First-principles data

WF6(ads) on β-Si3N4(0001), surface termination 6.0 OH/nm² + 6.0 NH/nm² (coverage 0.67 per nm², intact) was studied in r2SCAN+rVV10 (remark: the surface is metastable, as it has a lower form; a bond of the surface opens), where its shortest interfacial W-O bond, adsorbate W to substrate O equals 1.96 Å, its O-H(surf)···F hydrogen bond length (shortest, H···F) equals 1.76 Å and its largest change in d(W–F) from the free to the adsorbed molecule equals 0.190 Å.
Within ωB97M-V//ωB97X-D3(BJ), gaseous MoF2(NH2) (name: amidodifluoromolybdenum) (remark: not checked against measurements; a ground state's spin is unsure) is found to have an adiabatic EA of 0.76 eV and an anion vertical electron detachment energy (VEDE) of 0.78 eV.
Within LAK ΔSCF on r2SCAN geometries, an O atom (neighbours Zn at 1.89 Å (which has 4 O), Zn at 1.94 Å (4 O), Zn at 2.12 Å (5 O), In at 2.14 Å (5 O)) in non-crystalline InGaZnO4 formed by cooling at 270 kelvin per picosecond (defect-free, quenched sample 4) (remark: not checked against measurements; a learned potential made the glass) is found to have an O 1s core-level shift (CLS) from the mean O binding energy in the pristine film of -0.41 eV.
Within r²SCAN, Y at the Si position (Y_Si) in α-quartz SiO2 (P3_221) (charge -1, atom: Si with 4 O at 1.57 to 1.64 Å, 3.3 Å from the defect) is found to have a ground-state partial charge on silicon from Bader analysis of 3.21 e and a Bader charge difference Δq of Si (defective minus pristine crystal) of -0.02 e.